Task: estimate the PBEsol ΔSCF on r2SCAN+rVV10 geometries result for a surface Ru atom (bonded to 9 Ru, and to Cl and Ti of the adsorbate; 0.1 Å above the adsorbate-free surface's top heavy atom; one of 2 alike) beside the adsorbed product of the step TiCl3* → TiCl2* + Cl* (earlier: TiCl4 dissociates at its bond to Cl) on bare Ru(0001) (coverage 0.99 per nm²) (remark: its lab check passed, but had no case like this; the product may have lower forms).
Answer: BE(Ru 3d5/2) relative to the Fermi edge with single-line experimental calibration 279.78 eV and binding energy offset of the ruthenium 3d5/2 photoemission peak from the substrate's own peak -0.21 eV